Computed values

PET-OMat-S (machine-learned potential) predicts that monoclinic Hg6Se4TeS (space group Cm) has a formation energy per atom of -0.17 eV per atom.
GGA-PBEsol predicts that Zn3TiRh4 (space group P4/mmm) has an electronic density of states near the Fermi level (within about 0.2 eV) of 0.362 states/eV per atom, a polycrystalline shear modulus in the Voigt-Reuss-Hill approximation of 86.81 GPa, an isotropic Young's modulus in the Voigt–Reuss–Hill (VRH) scheme of 228.8 GPa, a single-crystal elastic constant C11 of 340.4 GPa, a single-crystal elastic constant C12 of 119.0 GPa and a single-crystal elastic constant C13 of 168.5 GPa.
SevenNet-l3i5 (machine-learned potential) gives Mo3Ge2Si4 (space group C222) (remark: without LO-TO splitting) a highest-frequency Γ mode without LO–TO splitting of 357 cm^-1.
PET-OMat-S (machine-learned potential) gives delta-Pd2Al3 (space group P-3m1) a formation energy per atom of -0.78 eV per atom.
r²SCAN predicts that tetragonal ordered Sr0.5Ca0.5Te (space group P4/mmm) has a unit cell dimension a of 4.640 Å, a unit-cell parameter c of 6.561 Å, a mass density of 4.501 g/cc, a ⟨d_NN⟩ of 3.281 Å and a shortest distance between calcium and a neighbouring atom of 3.281 Å.
PET-OMAD-S (machine-learned potential) predicts that triclinic CsKSb2SSe3 (space group P1) has a volume per atom of 35.6 Å3/atom.
AM05 gives cubic LaNiBi (space group F-43m) a formation energy per atom of -0.70 eV per atom.
r²SCAN gives orthorhombic ordered Ge0.75Si0.25O2 (space group Cmmm) a lowest optical phonon frequency at Γ (imaginary shown as negative) of 182.1 cm^-1, an average κ_L at 300 K of 38.32 W/mK and a κ_l,avg (300 K, no isotope scattering) of 40.12 W/mK.
GAM predicts that Pt2Te2ClF3 (space group P1) (remark: doubtful) has a reciprocal of the direction-averaged inverse hole effective mass of 1.911 m_e.
r2SCAN-L gives tetragonal ZrRuIrSi2 (space group I-4m2) (constrained to the ZrRuCoSi2 lattice) an electronic density of states near the Fermi level (within about 0.2 eV) of 0.453 states/eV per atom.
MEAM (force field) gives tetragonal Co5Ni (space group P4/mmm) a lowest optical phonon frequency at Γ (imaginary shown as negative) of 103.5 cm^-1.
BEEF-vdW predicts that trigonal CsLiGeF6 (space group P312) (biaxial ε_∥ = -1.5%, (0001) plane) has a volume per atom of 17.5 Å3/atom.
SCAN predicts that hexagonal Ga2Sb (space group P63/mmc) (+1.2% axial strain in the [0001] direction) has an electronic density of states near the Fermi level (within about 0.2 eV) of 0.408 states/eV per atom and a σ (uniaxial, tension positive) of 0.252 GPa.
GGA-PBEsol predicts that cubic Ti3PbB (space group Pm-3m) (constrained to the Ti3GaB lattice) has a lowest optical phonon frequency at Γ (imaginary shown as negative) of 146.8 cm^-1.
r²SCAN predicts that antiperovskite La3InO (+1.5% axial strain in the [110] direction) has a mass density of 6.862 g/cc, a ⟨d_NN⟩ of 2.752 Å, a minimum first-shell coordination distance d_min of In of 3.580 Å, a maximum distance from In to its first-shell neighbors of 3.650 Å and an avg. transverse strain ε_T of -0.391 %.
GGA-PBEsol predicts that tetragonal ordered Hg0.2Zn0.8Te (space group I-4m2) (under +2.4% shear between [100] and [001]) (remark: without LO-TO splitting) has a highest-frequency Γ mode without LO–TO splitting of 194 cm^-1.
r²SCAN gives orthorhombic MgCdSSe (space group Pmm2) (biaxial ε_∥ = +0.8%, (010) plane) a volume per atom of 25.9 Å3/atom.
r²SCAN predicts that Mg2CdZnSeS3 (space group Pm) has an average distance between Se and its 4 nearest neighbours of 2.533 Å and an average distance between S and its 4 nearest neighbours of 2.460 Å.
AM05 predicts that monoclinic Ba4Zn2SbAsBi2 (space group Cm) has a calculated lowest direct bandgap of 0.161 eV.
SCAN0 gives monoclinic aluminum niobate (AlNbO4) (space group P2/c) (biaxial ε_∥ = -2%, (100) plane) a calculated bandgap of 5.97 eV.
r²SCAN gives orthorhombic Sc2AgGa3 (space group Pmm2) (under 16 GPa pressure) (remark: doubtful: two programs disagree under PBEsol) a minimum first-shell coordination distance d_min of Ga of 2.423 Å and a maximum distance from Ga to its first-shell neighbors of 2.475 Å.
r²SCAN gives Rb2HfCl4Br2 (space group I4/mmm) a volume per atom of 31.2 Å3/atom.
r2SCAN+D3(BJ)-ATM predicts that rhombohedral In4AlN2Sb3 (space group R3m) (remark: doubtful) has an electronic density of states near the Fermi level (within about 0.2 eV) of 0.170 states/eV per atom.
PET-OMAD-S (machine-learned potential) gives rhombohedral Zn5SSe3Te (space group R3m) (remark: without LO-TO splitting) a highest-frequency Γ mode without LO–TO splitting of 224 cm^-1.